DFT results

Si self-diffusion along the Σ19 (331)[1-10] symmetric tilt grain boundary in diamond-cubic Si, defect charge state 0; PBEsol (remark: not checked against measurements); SIA formation energy of Si: 2.11 eV